DFT results

BaMnTeO<sub>6</sub> (P312), start: r²SCAN
functional: DFT (r2SCAN)
r²SCAN bandgap before the G₀W₀ correction: 2.76 eV

MgNi<sub>4</sub>O<sub>8</sub> (R-3m), start: r²SCAN
functional: DFT (r2SCAN)
r²SCAN bandgap before the G₀W₀ correction: 0.46 eV